Simulation summary

We ran GGA-PBEsol on TaWIrNi₅ (Amm2, no. 38) and found that its density of states within about 0.2 eV of the Fermi level is 0.686 states/eV per atom.
We ran GGA-PBEsol on Mg3TiRh4 (P4/mmm) and found that its density of states within about 0.2 eV of the Fermi level is 0.385 states/eV per atom, its shear modulus (Hill average) is 74.94 GPa, its Young's modulus (Hill average) is 192.7 GPa, its elastic constant C11 is 260.1 GPa, its elastic constant C12 is 95.59 GPa and its elastic constant C13 is 106.0 GPa.